- FePSe (Pmn21): DFT-PBEsol longitudinal speed of sound in a polycrystal 6.903 km/s, transverse speed of sound in a polycrystal 4.221 km/s, elastic Debye temperature 572.0 K
- Zn5Cu4 (I4/mmm), at 12 GPa: DFT-r2SCAN lattice constant a 7.861 Å, lattice constant c 3.402 Å, density 9.179 g/cm³, mean distance to the nearest neighbour 2.499 Å, shortest distance from Cu to its first shell of neighbours 2.496 Å, longest distance from Cu to its first shell of neighbours 2.624 Å
- ordered Ga0.625In0.375N (P3m1): GW (G₀W₀@r2SCAN) calculated band gap 1.3 eV
- Sn4Si3C (P3m1): PET-OMAD-S (machine-learned potential) elastic constant C44 25.08 GPa, Poisson's ratio (Hill average) 0.297, Vickers hardness (empirical estimate) 4.740 GPa, longitudinal speed of sound in a polycrystal 4.689 km/s, transverse speed of sound in a polycrystal 2.520 km/s, elastic Debye temperature 290.5 K